Calculated properties

r²SCAN+rVV10 run on HgGaSeBr [P3m1] finished: electron effective mass = 0.20 electron masses
r2SCAN run on orthorhombic O₅STi [Pnma] finished: electron effective mass = 1.30 electron masses
r2SCAN run on cubic CdO₆Ra₂W [Fm-3m] finished: electron effective mass = 1.80 electron masses
r2SCAN run on monoclinic Ca₃Ga₂N₄ [C2/c] finished: electron effective mass = 0.29 electron masses
r²SCAN+rVV10 run on triclinic C₇H₁₁MnN₅O₇ [P-1] finished: electron effective mass = 47.00 electron masses
r²SCAN+rVV10 run on monoclinic Br₄Cl₂Cs₂Sn [C2/m] finished: electron effective mass = 0.66 electron masses
r2SCAN run on rhombohedral Nb₂O₁₁SrV₂ [R-3m] finished: electron effective mass = 1.20 electron masses
r²SCAN+rVV10 run on monoclinic Br₂S₂U [C2/m] finished: electron effective mass = 22.00 electron masses
HSE06 run on monoclinic CrS₄V₂ [C2/m] finished: electron effective mass = 1.20 electron masses
r²SCAN+rVV10 run on Pb2GeI6 [R-3m] finished: electron effective mass = 0.43 electron masses
r²SCAN+U+rVV10 run on triclinic Br₃ClW [P-1] finished: electron effective mass = 5.00 electron masses
r²SCAN+rVV10 run on monoclinic C₄H₁₂N₆O₄S₂ [C2/c] finished: electron effective mass = 5.10 electron masses